Simulation summary

| formula | case | method | remark | result |
|---|---|---|---|---|
| non-crystalline La2Si2O7 | reaction Si-O + NH3 → Si-NH2 + H-O of one molecule with one Si-O bond, at one 1.71 Å bond picked as typical, with the attacked Si bonded to 4 O, and the leaving O to 2 Si and 1 La at angles of 88° and 127° to the bond, at the transition state | r2SCAN+rVV10 | a learned potential made the glass; other bonds change too; the highest of 2 saddles; a higher saddle may lie on the way | distance between the attacked Si and the leaving O 3.35 Å; r(Si_attacked–N_molecule) 1.77 Å; r(N_mol···H_transferred) 2.62 Å; r(leaving O···transferred H) 0.97 Å |
| densified amorphous SiO2 | reaction Si-O + H2 → Si-H + H-O of one molecule with one Si-O bond, at one 1.65 Å bond picked for a low transition state, with the attacked Si bonded to 4 O, and the leaving O to 2 Si at an angle of 123° to the bond, in the product | r2SCAN+rVV10 | the glass is a bond-switching model | distance between the attacked Si and the leaving O 2.61 Å; distance from the molecule-derived attacking H to the attacked Si site 1.46 Å; H(attacking)–H(transferred) distance 2.50 Å; r(leaving O···transferred H) 0.97 Å |
| non-crystalline HfSiO4 | reaction Si-O + HCl → Si-Cl + H-O of one molecule with one Si-O bond, at one 1.61 Å bond picked for a low transition state, with the attacked Si bonded to 4 O, and the leaving O to 1 Si and 1 Hf at an angle of 109° to the bond, in the product | r2SCAN+rVV10 | a learned potential made the glass; other bonds change too; the molecule splits at another bond first; the attacked bond doesn't fully break | distance between the attacked Si and the leaving O 1.79 Å; r(Si_attacked–Cl_molecule) 2.17 Å; r(Cl_mol···H_transferred) 3.13 Å; r(leaving O···transferred H) 0.98 Å |